DFT results

Compound & Symmetry & Case & Theory & Remark & ⟨v$_{F}$⟩ [×10⁵ m/s] \\
\hline
CdAuSr & Pnma, #62 & r²SCAN meta-GGA geometry, axes labelled c, a, b from longest to shortest & HSE06 & - & 7.10 \\
RhZn & Pm-3m & r2SCAN structure & r²SCAN & - & 7.97 \\
beta′-ZnAg & - & r²SCAN geometry & LAK & - & 15.5 \\
Rh$_{3}$YSi$_{2}$ & Imma, #74 & r²SCAN meta-GGA geometry, axes labelled b, a, c from longest to shortest & r2SCAN + spin-orbit coupling & - & 5.64 \\
Cd$_{4}$Pt$_{2}$Sr & P4$_{2}$/mnm, #136 & r²SCAN geometry & r²SCAN & - & 8.98 \\
CeMg2Si2-type Pd$_{2}$BaAs$_{2}$ & - & r²SCAN geometry & LAK & - & 8.27 \\
CrP$_{2}$ & C2/m, #12 & relaxed using the r2SCAN functional, b the shortest axis and a the longest & r²SCAN & - & 3.59 \\
Au$_{2}$Lu & I4/mmm, #139 & r²SCAN geometry & r²SCAN & - & 8.64 \\
ZnPt$_{5}$P & P4/mmm, #123 & r²SCAN geometry & PBEsol & - & 5.35 \\
Ir5Sn7 & I4mm & r2SCAN structure & LAK & - & 4.87 \\
LaNiIn & P-62m & r2SCAN structure & LAK & - & 3.47 \\
tetragonal PdO & P42/mmc & r2SCAN structure & PBEsol & it has a gap, or nearly one, in some functional, so may be no metal & 2.92 \\
Cu3Au-type InPt$_{3}$ & - & r²SCAN geometry & HSE06 & - & 5.75 \\
tetragonal Ni$_{2}$BaP$_{4}$ & - & r²SCAN geometry & HSE06 & - & 6.14 \\
Al$_{3}$Zr$_{2}$ & Fdd2, #43 & r²SCAN meta-GGA geometry, axes labelled b, a, c from longest to shortest & PBEsol & - & 3.66 \\
BaSi2 & P6/mmm & r2SCAN structure & PBEsol & the lattice has imaginary phonons at 295 K in one or more functionals & 6.74 \\
LiGe & I4$_{1}$/amd, #141 & r²SCAN geometry & r2SCAN + spin-orbit coupling & - & 8.68 \\
C15b SnCu$_{4}$Mg & - & r²SCAN geometry & HSE06 & - & 10.2 \\
Ni$_{4}$YSi & Cmmm, #65 & r²SCAN meta-GGA geometry, axes labelled b, a, c from longest to shortest & LAK & - & 4.38 \\
AuSrSi$_{3}$ & I4mm, #107 & r²SCAN geometry & r2SCAN + spin-orbit coupling & - & 9.89 \\
AuZr$_{2}$ & I4/mmm, #139 & r²SCAN geometry & PBEsol & the lattice has imaginary phonons at 295 K in one or more functionals & 5.15 \\
ZrOs & Pm-3m & r2SCAN structure & PBEsol & - & 9.04 \\
Al$_{3}$Cu$_{2}$ & P$\bar{3}$m1, #164 & r²SCAN geometry & r²SCAN & - & 10.9 \\
Sn$_{3}$Ba$_{5}$ & I4/mcm, #140 & r²SCAN geometry & r²SCAN & its Fermi surface is small, so slight doping could change this greatly & 2.61 \\